Calculations on an ultrathin sheet of HfSbS4 with PBEsol yield an electron work function of 5.87 eV. With PBEsol, we obtain for the Zr4NiS8 (100) surface [C2/m] (slab thickness = 8.4 Å) an electron work function of 4.08 eV. Calculations on the Zr3TaC2N2 (11-20) surface [R-3m] (slab thickness = 6.4 Å) with PBEsol yield an electron work function of 3.41 eV. With HISS, we obtain for the YNbN2 (11-20) surface [P6_3/mmc] (slab thickness = 4.7 Å) an electron work function of 3.21 eV. With BEEF-vdW, we obtain for a (10-10)-oriented slab of MgNi2In (~11 Å thick, indexed on the ordered crystal's axes) an electron work function of 4.63 eV. Calculations on a (110)-oriented slab of YSc2Ni3 (roughly 9 Å in thickness, outermost Sc sites occupied by Hf) with PBEsol yield an electron work function of 3.50 eV. With PBEsol, we obtain for a (10-10)-oriented slab of ScPtSn (roughly 8 Å in thickness, outermost Pt sites occupied by Ni) an electron work function of 4.65 eV. With rMS-RPBEl, we obtain for the NbMoO4 (100) surface [I-4m2] (slab thickness = 4.0 Å) an electron work function of 3.82 eV. With HSE06, we obtain for the Hf4Se (100) surface [I-42d] (slab thickness = 4.1 Å) an electron work function of 3.08 eV. With GAM, we obtain for the Hf2Ni4ZnAl (10-10) surface [P-3m1] (slab thickness = 10.5 Å) an electron work function of 3.77 eV. Calculations on the (010) surface of Pt2GeSi2 [P21/m] (7.2 Å film) with TM yield an electron work function of 4.67 eV. With PBEsol, we obtain for the (001) surface of Mg4CuGa [C2/c] (4.8 Å film) an electron work function of 3.51 eV.